- AlSi7C8 [F-43m]: r2SCAN, from the optical spectrum free-carrier plasma energy 2.69 eV
- calcium indium antimonide Ca2In13Sb [#123]: r2SCAN+rVV10, from the optical spectrum free-carrier plasma energy 6.16 eV
- Sc18O4N13H [#123]: r2SCAN, from the optical spectrum free-carrier plasma energy 3.60 eV
- calcium aluminum zirconium nitride CaAlZr6N8 [#156]: r2SCAN, from the optical spectrum free-carrier plasma energy 4.93 eV
- strontium lanthanum carbide Sr3La4C14 [#71]: r2SCAN, from the optical spectrum free-carrier plasma energy 4.10 eV
- Mo8O15N [P1], wavelength: 555, thickness: 200: r2SCAN, from the optical spectrum free-carrier plasma energy 1.99 eV
- PtAl3O6H2 [P-3m1]: r2SCAN, from the optical spectrum free-carrier plasma energy 3.05 eV
- zirconium sulfide Zr4S5 [#12]: r2SCAN, from the optical spectrum free-carrier plasma energy 3.08 eV
- copper zinc iron sulfide Cu5Zn3FeS9 [#157], wavelength: 555, thickness: 200: r2SCAN, from the optical spectrum free-carrier plasma energy 2.65 eV
- 3R-niobium disulphide: r2SCAN, from the optical spectrum free-carrier plasma energy 2.90 eV
- Ca11Bi2O11 [I4/mmm]: r2SCAN, from the optical spectrum free-carrier plasma energy 3.83 eV
- potassium barium hafnium telluride KBa2HfTe5 [#63]: r2SCAN+rVV10, from the optical spectrum free-carrier plasma energy 3.04 eV